{"formula": "rhombohedral ZnMgO₂", "sg": "R3̄m", "xc": "WC", "remark": "doubtful: it includes the strain energy of another functional's geometry", "total energy with respect to the Pmn21 structure [meV atom⁻¹]": -15.99}
{"formula": "SnO", "sg": "Fm-3m", "xc": "rev-vdW-DF2", "total energy with respect to the Pmn21 structure [meV atom⁻¹]": 347.9}
{"formula": "WTe2", "sg": "Pa-3", "xc": "LDA", "remark": "doubtful: it includes the strain energy of another functional's geometry", "total energy with respect to the Pmn21 structure [meV atom⁻¹]": 480.4}
{"formula": "CaMgF4", "sg": "Cmc21", "xc": "GGA-PBEsol", "remark": "doubtful: it includes the strain energy of another functional's geometry", "total energy with respect to the Pmn21 structure [meV atom⁻¹]": -52.92}